First-principles data

According to r²SCAN+rVV10, a free-standing (101) film of 8 cation layers cut from polar orthorhombic (Pca21) Hf0.5Zr0.5O2 (polar axis c, Hf and Zr in alternate planes, at -1.5% biaxial strain, with 1 × (OH⁻ added on the positive face and H⁺ added on the negative face) per 36 Å² cell) (remark: not checked against measurements; sensitive to the arrangement of H; the k-mesh can miss a band edge) has an ionisation energy of the positively polarised face of 6.20 eV, an IP (P⁻ surface) of 6.16 eV, an E_vac − E_CBM at the positive polar face of 1.93 eV, an E_vac − E_CBM at the negative polar face of 1.89 eV and a calculated bandgap (counting any surface states) of 4.3 eV.
According to one-shot HSE06 on r²SCAN+rVV10 orbitals and geometries, a free-standing (100) slab of antipolar orthorhombic (Pbca) HfO2 with 6 cation layers (indexed on a 10.0 × 5.2 × 5.0 Å cell, with 2 H2O taken up on each face per 26 Å² cell) (remark: this method missed its lab check; sensitive to the arrangement of H; the k-mesh can miss a band edge) has a bulk-referenced ionization potential (average of the two surfaces) of 8.14 eV.